{"formula": "Ba₄Pd₃Ag", "sg": "Pmm2", "xc": "r²SCAN", "barium 5p occupation number per atom": 6.0, "E_F-referenced center of mass of the occupied Ba 5p partial DOS [eV]": -14.13, "palladium 4d occupation number per atom": 9.7, "E_F-referenced center of mass of the occupied Pd 4d partial DOS [eV]": -2.57, "silver 4d occupation number per atom": 9.9, "E_F-referenced center of mass of the occupied Ag 4d partial DOS [eV]": -5.18}
{"formula": "Hf₂TiNi₃", "sg": "Pmmn", "xc": "r²SCAN", "hafnium 5d occupation number per atom": 3.1, "E_F-referenced center of mass of the occupied Hf 5d partial DOS [eV]": -2.56, "titanium 3d occupation number per atom": 3.0, "E_F-referenced center of mass of the occupied Ti 3d partial DOS [eV]": -2.51, "nickel 3d occupation number per atom": 8.8, "E_F-referenced center of mass of the occupied Ni 3d partial DOS [eV]": -2.68}